According to HSE06, a Ga DB (3 N back-bonds) with Ge on the Ga site, SiO2 on polar Al0.25Ga0.75N, near-interface (depth 0.5 Å in Al0.25Ga0.75N from interface 1 between metal-polar (0001) Al0.25Ga0.75N and SiO2) (remark: one site in one model; the defect moves or rebonds away from this site; a hybrid's energy for a metal is a doubtful reference; not checked against measurements) has a passivation reaction energy (negative if exothermic) exchanging atoms with Ge and α-Ga (Fermi level at mid-gap of Al0.25Ga0.75N) of 0.88 eV.